First-principles data

Within PBEsol + Boltzmann transport, Nb5B6 (Cmmm) (with lattice parameters ordered a < b) (remark: the same calculation in r2SCAN missed its lab check) is found to have a phonon-limited resistivity at 673 K (along a) of 27.9 μΩ cm, a phonon-limited resistivity at 673 K (along b) of 31.6 μΩ cm, a phonon-limited resistivity at 673 K (along c) of 34.9 μΩ cm and a phonon-limited resistivity at 673 K (averaged over directions) of 31.2 μΩ cm.